DFT results

La$_{2}$MgSnO$_{6}$ in P2$_{1}$/c, no. 14 by r²SCAN → electronic part of the relative permittivity at the r²SCAN level 4.23
indium sulfide in I4$_{1}$md, no. 109 by r²SCAN → electronic part of the relative permittivity at the r²SCAN level 4.44; vs experimental value: In2S3 (I41/amd): electronic permittivity 6.5
Mg$_{2}$HgCdS$_{4}$ in I$\bar{4}$2m, no. 121 by r²SCAN → electronic part of the relative permittivity at the r²SCAN level 5.01
Sr2ScTaO6 in P21/c by r²SCAN → electronic part of the relative permittivity at the r²SCAN level 4.29
ZnBe$_{2}$Te$_{3}$ in Imm2, no. 44 by r²SCAN → electronic part of the relative permittivity at the r²SCAN level 7.22
Ce$_{2}$ThO$_{6}$ in Immm, no. 71 by r²SCAN → electronic part of the relative permittivity at the r²SCAN level 6.16
Be$_{2}$SnGeP$_{4}$ in I$\bar{4}$, no. 82 by r²SCAN → electronic part of the relative permittivity at the r²SCAN level 9.74
K$_{2}$Zr$_{2}$O$_{5}$ in Pnna, no. 52 by r²SCAN → electronic part of the relative permittivity at the r²SCAN level 3.60
ordered Cd$_{0.75}$Zn$_{0.25}$S in I$\bar{4}$2m, no. 121 by r²SCAN → electronic part of the relative permittivity at the r²SCAN level 5.50
LaNb3O9 in C2/m by r²SCAN → electronic part of the relative permittivity at the r²SCAN level 5.42
Mg$_{4}$TeSe$_{2}$S in P$\bar{4}$m2, no. 115 by r²SCAN → electronic part of the relative permittivity at the r²SCAN level 4.38
YSc$_{3}$O$_{6}$ in Ia$\bar{3}$, no. 206 by r²SCAN → electronic part of the relative permittivity at the r²SCAN level 4.15